According to RPBE on rescaled r²SCAN geometries, P trapped at a vacancy of Al in Mo3Al in Pm-3n (remark: not checked against measurements) has a base-10 logarithm of the number of vacancies per host atom needed to bind half of the phosphorus atoms at 100 °C of -99.3, a base-10 logarithm of the number of vacancies per host atom needed to bind half of the phosphorus atoms at 400 °C of -55.1 and a base-10 logarithm of the number of vacancies per host atom needed to bind half of the phosphorus atoms at 800 °C of -34.6.